{"compound": "Ge3Sn3Si2", "space_group": "Cm", "method": "OFR2", "computed energy band gap [eV]": 0.21}
{"compound": "AgInSe2", "space_group": "R-3m", "system": "Pb substituting for Ag, 1 in 7", "method": "PET-MAD-S 1.6 (machine-learned potential)", "substitutional energy [eV]": -0.66}
{"compound": "AlIn4P3Sb2", "space_group": "Imm2", "method": "PBEsol", "volume per atom [Å3/atom]": 27.5}
{"compound": "TiPd", "system": "(100) film, about 11 Å thick, with Pt for the outermost Pd", "method": "HSE06", "computed energy band gap [eV]": 0.00}
{"compound": "BaAuGa2", "space_group": "Cmcm", "system": "(001) surface, 3.6 Å film", "method": "r²SCAN+SOC", "remark": "doubtful: it includes the strain energy of another functional's geometry", "γ_surf [J m-2]": 0.83}
{"compound": "Ca4Zn2Cd2AsP3", "space_group": "Pm", "method": "HSE06", "volume per atom [Å3/atom]": 23.4}
{"compound": "Pd2CuAs", "space_group": "Fm-3m", "system": "Li atom occupying a Cu lattice site, site fraction 1/8", "method": "PBEsol+DMFT", "largest long-lived d-shell local moment in the paramagnetic state [Bohr magnetons]": 0.018, "maximum instantaneous local moment of a d shell [Bohr magnetons]": 0.709}
{"compound": "CaNiCN", "space_group": "P4/nmm", "system": "B atom occupying a N lattice site, site fraction 1/8", "method": "HSE06", "substitutional energy [eV]": 3.07}
{"compound": "Tm2Au2In", "space_group": "P4/mbm", "method": "HSE06", "DOS within ~0.2 eV of E_F [states/eV per atom]": 0.517, "spin polarisation in the vicinity of the Fermi level [%]": -8.87, "maximum local spin moment [Bohr magnetons]": 2.025}
{"compound": "La2AlSi", "space_group": "Amm2", "system": "(010) slab, 4.5 Å thick", "method": "LDA", "work function φ [eV]": 2.90}
{"compound": "VCo5Cu2", "space_group": "I4/mmm", "method": "PBEsol+DMFT", "computed energy band gap [eV]": 0.00}
{"compound": "Ag9Cu", "space_group": "P4/m", "system": "(101) slab, 10.1 Å thick", "method": "LDA", "remark": "doubtful: the cell, or its vacuum, may be too small for this result", "work function φ [eV]": 4.30}
{"compound": "Mg2ZrO4", "space_group": "C2/m", "system": "neutral O monovacancy (next to 2 Mg and 2 Zr), 42-atom supercell, referenced to the pure elements", "method": "MACE-MPA-0 (machine-learned potential)", "E_f [eV]": 6.22}
{"compound": "Sn2GeSi", "space_group": "P-3m1", "method": "r²SCAN", "length of lattice vector a [Å]": 4.251, "unit-cell parameter c [Å]": 14.31, "ρ [g cm⁻³]": 5.016, "⟨d_NN⟩ [Å]": 2.589, "shortest distance between non-H atoms [Å]": 2.549}
{"compound": "Ruddlesden-Popper Ba2ZrO4", "system": "(100) slab, 6.3 Å thick", "method": "PET-OMAD-S (machine-learned potential)", "γ_surf [J m-2]": 0.99}
{"compound": "PbSn2SSe2", "space_group": "I4/mmm", "system": "(110) slab, 11.8 Å thick", "method": "LDA", "remark": "doubtful: it includes the strain energy of another functional's geometry", "γ_surf [J m-2]": 0.37}